Simulation summary

Q: What does DFT-r2SCAN give for the (0001) surface of ScNi5 [P6/mmm]?
A: The surface energy per unit area is 2.1 J m-2.

Q: What does r2SCAN+rVV10, without spin-orbit coupling, averaged at 300 K, over all directions give for K2PbBe2F8 [No. 166]?
A: The average hole effective mass is 5.15 mₑ.